{"formula": "H_fcc/Ru(0001) at θ_H = 1", "case": "C atom (in C11H24HfN3, which has no bond to the surface; bonded to 3 H and N; 7.1 Å above the adsorbate-free surface's top heavy atom; one of 5 alike) of reacted HfCp(NMe2)3 (turned into C11H24HfN3 (with H from the slab, with no bond to the surface)), 0.99 nm⁻² coverage", "xc": "RPBE ΔSCF on r2SCAN+rVV10 geometries", "remark": "its lab check passed, but had no case like this; other products may be lower; the hole is probably overscreened in this small cell; a charge-transfer final state, so the main line may lie higher", "core-level C 1s binding energy (from the Fermi level, calibrated to one measured line) [eV]": 287.07}